{"formula": "monoclinic zirconium oxide", "sg": "No. 14", "case": "point defect Sc(Zr), charge +1, spin 1, about C1 symmetry, nucleus: Zr with 7 O at 2.06 to 2.25 Å, 2.19 Å from the atom with the most spin", "xc": "DD-PBE0 on HSE06 geometries", "remark": "a lower, rearranged state exists; the isotropic part lacks core polarization", "⁹¹Zr dipolar hyperfine term T (A∥ = a_iso + 2T) [MHz]": 0.29}
{"formula": "ordered Hf0.5Zr0.5O2", "sg": "No. 7", "case": "(C(O)–W(Hf)) defect complex, polar orthorhombic phase, Hf and Zr in alternate (001) planes, charge -1, spin 1/2, on the O site with 1 Hf and 2 Zr at a mean 2.11 Å, about C1 symmetry, nucleus: Zr with 6 O at 2.05 to 2.25 Å and 1 C at 2.22 Å, 3.17 Å from the atom with the most spin", "xc": "HSE06", "remark": "hardly checked against measurements for such a metal; the isotropic part lacks core polarization", "⁹¹Zr dipolar hyperfine term T (A∥ = a_iso + 2T) [MHz]": 1.13}
{"formula": "ZrSiO4", "sg": "I41/amd", "case": "Al on Si's site next to a vacancy of O, charge 0, spin 1/2, about Cs symmetry, nucleus: Zr with 7 O at 2.07 to 2.25 Å, 3.69 Å from the atom with the most spin", "xc": "PBEsol on HSE06 geometries", "remark": "the isotropic part lacks core polarization", "⁹¹Zr dipolar hyperfine term T (A∥ = a_iso + 2T) [MHz]": -10.1}
{"formula": "A-lanthanum(III) oxide", "case": "(F(O)–Zr(La)) defect complex, charge +1, spin 1/2, on the O site with 6 La at a mean 2.73 Å, about C1 symmetry, nucleus: Zr with 5 O at 2.06 to 2.16 Å, part of the defect and with the most spin", "xc": "DD-PBE0 on HSE06 geometries", "remark": "hardly checked against measurements for such a metal; the orbital term is left out, and may be large; the isotropic part lacks core polarization", "⁹¹Zr dipolar hyperfine term T (A∥ = a_iso + 2T) [MHz]": -7.16}
{"formula": "α-quartz silicon(IV) oxide", "case": "(C(Si)–Zr(Si)) defect complex, charge -1, spin 1/2, about C1 symmetry, nucleus: Zr with 5 O at 1.94 to 2.13 Å, part of the defect, 3.04 Å from the atom with the most spin", "xc": "PBEsol on HSE06 geometries", "remark": "a lower, rearranged state exists; the isotropic part lacks core polarization", "⁹¹Zr dipolar hyperfine term T (A∥ = a_iso + 2T) [MHz]": -3.63}
{"formula": "aluminium nitride", "case": "(B(Al)–Zr(Al)) defect complex, charge -1, spin 1, about Cs symmetry, nucleus: Zr with 5 N at 2.13 to 2.60 Å, part of the defect and with the most spin", "xc": "DD-PBE0 on HSE06 geometries", "remark": "hardly checked against measurements for such a metal; sensitive to the k-mesh; the orbital term is left out, and may be large; the isotropic part lacks core polarization", "⁹¹Zr dipolar hyperfine term T (A∥ = a_iso + 2T) [MHz]": 6.28}
{"formula": "monoclinic HfO2", "sg": "P21/c", "case": "Sr on Hf's site next to Zr on Hf's site, charge -1, spin 1/2, about C1 symmetry, nucleus: Zr with 7 O at 1.94 to 2.29 Å, part of the defect, 3.84 Å from the atom with the most spin", "xc": "HSE06", "remark": "the isotropic part lacks core polarization", "⁹¹Zr dipolar hyperfine term T (A∥ = a_iso + 2T) [MHz]": -0.09}
{"formula": "alpha-aluminium oxide", "sg": "No. 167", "case": "(Hf(Al)–Zr(Al)) defect complex, charge -1, spin 1/2, about C1 symmetry, nucleus: Zr with 6 O at 2.08 to 2.23 Å, part of the defect and with the most spin", "xc": "PBEsol on HSE06 geometries", "remark": "hardly checked against measurements for such a metal; the orbital term is left out, and may be large; the isotropic part lacks core polarization", "⁹¹Zr dipolar hyperfine term T (A∥ = a_iso + 2T) [MHz]": 13.3}
{"formula": "cubic yttrium(III) oxide", "sg": "No. 206", "case": "(Al(Y)–Zr(Y)) defect complex, charge 0, spin 1/2, on the Y site with 6 O at a mean 2.28 Å and the Y site with 6 O at a mean 2.28 Å, about C1 symmetry, nucleus: Zr with 6 O at 2.01 to 2.23 Å, part of the defect, 6.01 Å from the atom with the most spin", "xc": "PBEsol on HSE06 geometries", "remark": "hardly checked against measurements for such a metal; the isotropic part lacks core polarization", "⁹¹Zr dipolar hyperfine term T (A∥ = a_iso + 2T) [MHz]": -0.03}
{"formula": "cubic indium sesquioxide", "case": "(Zn(In)–Zr(In)) defect complex, charge +1, spin 1/2, on the In site with 6 O at a mean 2.19 Å and the In site with 6 O at a mean 2.19 Å, about C1 symmetry, nucleus: Zr with 6 O at 2.06 to 2.19 Å, part of the defect, 6.17 Å from the atom with the most spin", "xc": "HSE06", "remark": "the isotropic part lacks core polarization", "⁹¹Zr dipolar hyperfine term T (A∥ = a_iso + 2T) [MHz]": -0.07}